Calculated properties

LAK on r2SCAN geometries predicts that an O atom (neighbours Ga at 1.82 Å (which has 3 O), Zn at 1.95 Å (4 O), In at 2.07 Å (4 O); 2.79 Å from the defect) at an O vacancy (charge +1; the missing O was bonded to 2 In and 1 Ga; nearest metals Ga at 1.7 Å, In at 2.3 Å, In at 2.3 Å, Ga at 3.3 Å and Zn at 3.3 Å) in low-density a-InGaZnO4 model with ρ = 4.75 g·cm⁻³ (remark: not checked against measurements; a learned potential made the glass; this form is never the stable one in HSE06) has an isotropic ¹⁷O hyperfine constant a_iso of -75.5 MHz, a ¹⁷O hyperfine principal value (smallest in magnitude) of -67.2 MHz, a ¹⁷O hyperfine principal value (intermediate in magnitude) of -67.3 MHz and a principal ¹⁷O HFCC (largest in magnitude) of -91.9 MHz.